[r2SCAN+rVV10] Ag (111) (Fm-3m)/PtGe (001) (Pnma) interface, fit 2: work of separation = 1.80 J/m^2, shortest nearest-neighbour distance across the interface = 2.47 Å, contact potential difference Φ(Ag) − Φ(PtGe) = -0.256 eV
[r2SCAN+rVV10] SrTe (100) (Fm-3m)/Si (100) (Fd-3m) interface, fit 2: work of separation = 0.594 J/m^2, shortest nearest-neighbour distance across the interface = 2.64 Å, interfacial dipole = -2.07 eV
[r2SCAN+rVV10] Cu2SnTe3 (010) (Imm2)/InAs (110) (F-43m) interface (remark: this method failed a lab check: work of separation): work of separation = 1.03 J/m^2
[r2SCAN+rVV10] TiRu (100) (Pm-3m)/Mo2C (111) (Pbcn) interface: work of separation = 4.73 J/m^2, shortest nearest-neighbour distance across the interface = 2.13 Å, contact potential difference Φ(TiRu) − Φ(Mo2C) = -0.185 eV
[r2SCAN+rVV10] SnTe (100) (Fm-3m)/Cs2HgO2 (110) (I4/mmm) interface, fit 3: work of separation = 0.452 J/m^2, shortest nearest-neighbour distance across the interface = 2.17 Å, interfacial dipole = 2.45 eV
[r2SCAN+rVV10] SrPd5 (0001) (P6/mmm)/Cu (111) (Fm-3m) interface: work of separation = 3.45 J/m^2, shortest nearest-neighbour distance across the interface = 2.40 Å, contact potential difference Φ(SrPd5) − Φ(Cu) = 0.188 eV
[r2SCAN+rVV10] Rb2PtC2 (10-10) (P-3m1)/Si3N4 (10-10) (P31c) interface: work of separation = 1.41 J/m^2, shortest nearest-neighbour distance across the interface = 1.93 Å, interfacial dipole = -3.54 eV
[r2SCAN+rVV10] P4/mmm TiAl(001) on Pnnm FeAs2(101) (remark: this method failed a lab check: work of separation): work of separation = 4.28 J/m^2